Computed values

clean monoclinic HfO2(-111) substrate after PCl3 adsorption, molecular adsorption, coverage 0.76 nm⁻²; HSE06-D3//r²SCAN+rVV10 (remark: not checked against measurements; at best metastable, as a reacted form is lower in r2SCAN+rVV10); energy of adsorption, negative when adsorption is favorable -1.26 eV
Si2H6* → SiH3SiH2* + H*, Ni/Si-terminated NiSi(111), 1.3 iPr-amd nm⁻² precoverage, 1.54 nm² cell, iPr-amd: N,N'-diisopropylacetamidinate; optB88-vdW//rev-vdW-DF2 (remark: the same calculation in rev-vdW-DF2 missed its lab check on clean surfaces' barriers; the layer rearranges into a higher form than its reference, and a lower one may exist; the barrier may be far too high, as the top wasn't joined to the reactant; no saddle, as the path falls straight to the products); E_max(proposed path) − E(separately adsorbed products) 1.74 eV
InGaZnO4 (amorphous, low density, 5.24 g/cm³), O atom (bonded to 1 In and 2 Ga; 3.08 Å from the defect) at an O vacancy with one H 2.6 Å away (charge -1; as H on metal; the missing O was bonded to 2 In and 2 Zn; the metals nearest to the vacant site are In at 1.6 Å, In at 2.0 Å, Zn at 2.2 Å, Zn at 2.3 Å and Ga at 3.4 Å); LAK on r²SCAN geometries (remark: such values missed their lab check; a learned potential made the glass; metals trap two of the electrons, and in HSE06 such forms are almost never as stable as charge +1); ¹⁷O quadrupole coupling constant (C_Q) 4.52 MHz
a-In-Ga-O (cation ratio In:Ga = 3:1), 18 Ga atoms, quenched structure 7, no defects; DFT (r2SCAN) (remark: such values missed their lab check; a learned potential made the glass); mean absolute C_Q(⁷¹Ga) (all sites) 16.2 MHz; average magnitude of C_Q(⁷¹Ga) for the 10 Ga atoms bonded to 4 O 14.4 MHz; average magnitude of C_Q(⁷¹Ga) for the 6 Ga atoms bonded to 5 O 20.4 MHz
fluorinated (0001)-oriented alpha-phase Al2O3, fluorine areal density 10.2×10¹⁴ cm⁻², reaction Al* + 3 F* + 2 NH3(g) → Al vacancy + AlF(NH2)2(g) + 2 HF(g) at a top Al atom (originally bonded to 3 F and 3 O), reconstructed surface, 1.37 nm² cell; r²SCAN+rVV10 (remark: this method missed its lab check on which materials etch; the surface has many rebuilt forms, and lower ones may exist); energy change of the overall reaction per etched atom 6.69 eV
amorphous In-Ga-Zn oxide (In:Ga:Zn = 2:3:1), O atom (bonded to 2 In and 2 Ga; to 1 In and 2 Ga without the defect; 3.79 Å from the defect) at an O vacancy holding one H (charge -1; as H on metal; the missing O was bonded to 1 In and 2 Ga; nearest metals Ga at 1.7 Å, In at 1.8 Å, Ga at 2.1 Å, Ga at 3.0 Å and Ga at 3.5 Å); DFT (r2SCAN) (remark: not checked against measurements; a learned potential made the glass; the structure isn't a minimum in HSE06; metals trap two of the electrons, and in HSE06 such forms are almost never as stable as charge +1; includes a lasting rearrangement of the glass; without the cell's charged background, about 0.2 eV higher per unit of positive charge; with the core hole its sign may differ); initial-state O 1s core-level shift (CLS) from the mean O binding energy in the defect-free film 0.25 eV; initial-state ΔBE(O 1s) vs. the same atom without the defect 0.39 eV
reaction Mo(N(CH3)2)4* → Mo(CH3NCH2)(N(CH3)2)3* + H* on Si-terminated tetragonal MoSi2(112) precovered with 4.8 H per nm², in-plane cell area 1.65 nm²; RPBE//rev-vdW-DF2 (remark: the surface itself rearranges); forward activation barrier from the adsorbed reactant 1.13 eV
hydroxylated monoclinic ZrO2(-111), with 4.5 bridging OH per nm², surface Zr atom (bonded to 6 O, and to O of the adsorbate; 1.5 Å below the adsorbate-free surface's top heavy atom; one of 2 alike) beside intact adsorbed Hf(OMe)4, coverage 0.75 per nm²; r²SCAN ΔSCF on r²SCAN+rVV10 geometries (remark: its lab check passed, but had no case like this; a bond of the surface opens; less sure for a transition metal in a compound); zirconium 3d5/2 core-electron binding energy shift (ΔCEBE) from the same level in the substrate 0.00 eV; initial-state contribution to the substrate-referenced zirconium 3d5/2 binding-energy shift -0.07 eV; relaxation contribution to the Zr 3d5/2 chemical shift with respect to the substrate peak 0.07 eV
the gas-phase dissociative electron attachment e⁻ + MgCp(NHtBu) → Mg(NHtBu) + Cp⁻; ωB97M-V//ωB97X-D3(BJ) (remark: not checked against measurements); thermodynamic threshold (T = 0 K) 1.89 eV
rearranged form of bare β-Si3N4(0001), after adsorbing 2.7 HF per nm², reaction HF(g) → HF(surface, split or whole), 1.50 nm² cell; HSE06//r²SCAN+rVV10 (remark: not checked against measurements; a rebuilt layer, which a real surface needn't reach; its edge-sharing tetrahedra may be unusually reactive); average reaction energy from zero to this coverage -4.00 eV; mean reaction energy between 1.3 nm⁻² and this coverage -3.85 eV
α-quartz SiO2 [P3221, No. 154], Zr_Si-Zr_Si, charge -1, spin 1/2, about C1 symmetry, nucleus: Zr with 4 O at 1.93 to 1.97 Å, part of the defect, 3.06 Å from the atom with the most spin; r²SCAN on HSE06 geometries (remark: hardly checked against measurements for such a metal; a lower, rearranged state exists; the orbital term is left out, and may be large; the isotropic part lacks core polarization; in a test radical the isotropic part was over 25% off the all-electron value); ⁹¹Zr anisotropic hyperfine coupling constant b (A∥ = a + 2b) -14.6 MHz
cubic Y2O3 [Ia-3], Ti on Y's site, on the Y site with 6 O neighbours at a mean 2.28 Å, net spin 1 μB at charge 0 and 2 μB at charge -1; HISS (remark: a lower electronic state was found; the host also self-traps holes; such values missed their lab check); PL FWHM (0 K, hole capture, initial charge -1) 0.67 eV
heavily doped CdTe (F-43m) with 6.25% substitution of Te by P ([P] = 9.0×10²⁰ cm⁻³), ordered neutral dopants, r2SCAN+rVV10 lattice parameters of the pristine host, spin-orbit coupling neglected; DFT (r2SCAN) (remark: not checked against measurements); Fermi velocity relative to that of the undoped band, corrected for supercell zone folding 0.99; spectral weight of the unfolded band at the Fermi surface 89 %; projection of the band onto P atoms at the Fermi surface 8.3 %; band weight on replaced host atom (undoped, at FS) 5.2 %
3C-SiC, Al_Si-Al_Si, 3C polytype, charge -1, spin 1/2, about C2v symmetry, nucleus: C with 4 Si at 1.88 to 1.90 Å, 6.17 Å from the atom with the most spin, mean of 2 alike; r²SCAN on HSE06 geometries (remark: in a test radical the isotropic part was over 25% off the all-electron value); isotropic HFCC for ¹³C 5.98 MHz; dipolar part of the ¹³C hyperfine interaction, (A∥ − A_iso)/2 2.89 MHz
surface reaction MoI4_ads → MoI3_ads + I_ads on Mo(110) with 10.7 × 10¹⁴ cm⁻² of preadsorbed NH, in-plane cell area 1.12 nm²; harmonic transition-state theory on r²SCAN+rVV10//rev-vdW-DF2 (remark: the same calculation in rev-vdW-DF2 missed its lab check on clean surfaces' barriers; the layer rearranges into a higher form than its reference, and a lower one may exist; the barrier may be far too high, as the path may not begin at the reactant's lowest pose; may be too fast, as any rise to the separated fragments isn't counted); log10 of the forward rate constant in s⁻¹ at 200 °C 6.8; log10 of the forward rate constant in s⁻¹ at 300 °C 7.9; log10 of the forward rate constant in s⁻¹ at 400 °C 8.6
6-atom In cluster on clean Si(100), p(2×2) asymmetric-dimer reconstruction, energetically best mounded or standing shape; r²SCAN+rVV10; shortest intracluster In–In distance 2.92 Å; d_min to surface Si 2.61 Å; Bader net charge on the supported cluster (positive = electron-deficient) 1.42 e; net spin magnetisation of the cluster by Hirshfeld partitioning 0.0 Bohr magnetons; cluster/support interaction energy with the isolated cluster kept at its adsorbed geometry (positive for attraction) 9.50 eV